Simulation summary

| Crystal | Symmetry | Theory | Result |
|---|---|---|---|
| CoSCl6 | R-3 | DFT-r2SCAN | formation energy -0.4 eV per atom |
| SmRhP | I41md | PBEsol, quasi-harmonic to first order | DFT-PBEsol average linear TEC in the range 300–1000 K 8.5 ppm/K; mean linear thermal expansivity at 300 K calculated with the PBEsol functional 7.9 ppm/K; average Grüneisen parameter at 300 K (PBEsol) 1.56 |